pristine am-InGaZnO4 surface, surface Zn atom (bonded to 3 O, and to O of the adsorbate; 1.6 Å below the adsorbate-free surface's top heavy atom) beside intact adsorbed H2O, surface coverage 0.86 nm⁻² by r2SCAN ΔSCF on r2SCAN+rVV10 geometries (remark: its lab check passed, but had no case like this; one small patch, and a learned potential made the glass; its calibration, in a metal, may not carry over; at best metastable, as a reacted form is lower) -> BE(Zn 2p3/2) relative to E_vac of the surface prior to adsorption (single-line experimental calibration) 1027.59 eV
bare wurtzite ZnO(10-10), surface Zn atom (bonded to 3 O, and to Cl of the adsorbate; 0.1 Å above the adsorbate-free surface's top heavy atom; one of 4 alike) beside the adsorbed product of the step HfCl3* → HfCl2* + Cl* (earlier: HfCl4 dissociates at its bond to Cl), coverage 0.75 per nm² by PBEsol ΔSCF on r2SCAN+rVV10 geometries (remark: its lab check passed, but had no case like this; its calibration, in a metal, may not carry over; the product may have lower forms) -> BE(Zn 2p3/2) relative to E_vac of the surface prior to adsorption (single-line experimental calibration) 1026.66 eV